Computed values

When YRh2Ga3 in P6/mmm is calculated with PBEsol, the resistivity times mean free path, ρλ (in the basal plane) is 17.92 10⁻¹⁶ Ω m², the Poisson's ratio (Hill average) is 0.323, the longitudinal speed of sound in a polycrystal is 5.087 km/s, the transverse speed of sound in a polycrystal is 2.602 km/s and the elastic Debye temperature is 340.0 K.

We ran r²SCAN+rVV10 on TiVNi in I4mm and found that its resistivity times mean free path, ρλ (in the basal plane) is 8.634 10⁻¹⁶ Ω m² and its resistivity times mean free path, ρλ (along c) is 8.748 10⁻¹⁶ Ω m².

When NiIn in P6/mmm (keeping the CuIn lattice) is calculated with r2SCAN, the resistivity times mean free path, ρλ (in the basal plane) is 39.02 10⁻¹⁶ Ω m² and the resistivity times mean free path, ρλ (along c) is 6.327 10⁻¹⁶ Ω m².

When BaMgCu2 in R3m is calculated with r2SCAN, the resistivity times mean free path, ρλ (in the basal plane) is 14.04 10⁻¹⁶ Ω m² and the resistivity times mean free path, ρλ (along c) is 25.65 10⁻¹⁶ Ω m².

We ran r2SCAN on AgSn2Sb in R-3m and found that its resistivity times mean free path, ρλ (in the basal plane) is 12.30 10⁻¹⁶ Ω m² and its resistivity times mean free path, ρλ (along c) is 10.89 10⁻¹⁶ Ω m².

When V2GaN in R-3m is calculated with PBEsol, the resistivity times mean free path, ρλ (in the basal plane) is 7.484 10⁻¹⁶ Ω m² and the resistivity times mean free path, ρλ (along c) is 6.768 10⁻¹⁶ Ω m².

When Ti2PtNiAl2 in P-6m2 is calculated with PBEsol, the resistivity times mean free path, ρλ (in the basal plane) is 20.47 10⁻¹⁶ Ω m², the resistivity times mean free path, ρλ (along c) is 4.659 10⁻¹⁶ Ω m², the Poisson's ratio (Hill average) is 0.355, the longitudinal speed of sound in a polycrystal is 5.406 km/s, the transverse speed of sound in a polycrystal is 2.563 km/s and the elastic Debye temperature is 353.4 K.

When BaPdInSn2 in I4mm is calculated with PBEsol, the resistivity times mean free path, ρλ (in the basal plane) is 24.44 10⁻¹⁶ Ω m², the resistivity times mean free path, ρλ (along c) is 21.01 10⁻¹⁶ Ω m², the Poisson's ratio (Hill average) is 0.312, the longitudinal speed of sound in a polycrystal is 3.598 km/s, the transverse speed of sound in a polycrystal is 1.881 km/s and the elastic Debye temperature is 210.4 K.